DFT results

| Formula | Functional | Energy per atom referenced to the P31c structure [meV per atom] |
|---|---|---|
| gamma-trisilicon tetranitride | GGA-PBEsol | 76.38 |